DFT (r2SCAN) run on Cu2GdLiAs2 (P-3m1) finished: E_f = -0.8 eV/atom